DFT results

With DFT-r2SCAN, we obtain for CrIr<sub>3</sub> (111) in Pm-3m, #221 (terminated by CrIr<sub>3</sub> over CrIr<sub>3</sub>) a vertical relaxation of surface iridium (negative towards the centre of the slab) of -0.06 angstrom and a vertical relaxation of surface chromium (negative towards the centre of the slab) of -0.02 angstrom.
Calculations on La<sub>2</sub>N<sub>6</sub>SrTa<sub>2</sub> (001) in I4/mmm, #139 (terminated by N over La) with DFT-r2SCAN yield a vertical relaxation of surface nitrogen (negative towards the centre of the slab) of -0.01 angstrom.
Calculations on GaO<sub>6</sub>RuSb (110) in P4<sub>2</sub>nm, #102 (terminated by 3 O over Ga<sub>2</sub>Ru<sub>2</sub>Sb<sub>2</sub>O<sub>6</sub>) with DFT-r2SCAN yield a vertical relaxation of surface oxygen (negative towards the centre of the slab) of 0.01 angstrom.
With DFT-r2SCAN, we obtain for RuTa<sub>2</sub> (101) in I4/mmm, #139 (terminated by Ta over Ru) a vertical relaxation of surface tantalum (negative towards the centre of the slab) of -0.14 angstrom.
Calculations on the (110) surface of W2Ga5 in P4/mbm (ending in WGa2 over 2 Ga) with DFT-r2SCAN yield a vertical relaxation of surface tungsten (negative towards the centre of the slab) of -0.23 angstrom and a vertical relaxation of surface gallium (negative towards the centre of the slab) of 0.19 angstrom.
With r2SCAN+U, we obtain for orthorhombic O<sub>3</sub>VY (100) (terminated by 2 O over Y) a vertical relaxation of surface oxygen (negative towards the centre of the slab) of -0.21 angstrom.
Calculations on sodium aluminum hydride (101) in I4<sub>1</sub>/a, #88 (terminated by H over H, Al and H) with DFT-r2SCAN yield a vertical relaxation of surface hydrogen (negative towards the centre of the slab) of -0.05 angstrom.
Calculations on LaPd<sub>4</sub>Sb (010) in Cmmm, #65 (terminated by half a layer of LaSb over Pd) with DFT-r2SCAN yield a vertical relaxation of surface lanthanum (negative towards the centre of the slab) of -0.59 angstrom and a vertical relaxation of surface antimony (negative towards the centre of the slab) of -0.08 angstrom.
Calculations on the (01-18) surface of CoCO3 in R-3c (ending in O over CoCO) with r2SCAN+U yield a vertical relaxation of surface oxygen (negative towards the centre of the slab) of -0.09 angstrom.
With DFT-r2SCAN, we obtain for dicobalt phosphide (101) in Pnma, #62 (terminated by CoP over Co) a vertical relaxation of surface cobalt (negative towards the centre of the slab) of -0.24 angstrom and a vertical relaxation of surface phosphorus (negative towards the centre of the slab) of -0.01 angstrom.
With r2SCAN+U, we obtain for monoclinic iron orthoniobate (001) in P2/c, #13 (terminated by 2 O over FeNb) a vertical relaxation of surface oxygen (negative towards the centre of the slab) of -0.06 angstrom.
Calculations on the (10-17) surface of CrBr3 in R-3 (ending in Br over Br, Br, Cr, Br and Cr) with r2SCAN+U+rVV10 yield a vertical relaxation of surface bromine (negative towards the centre of the slab) of -0.46 angstrom.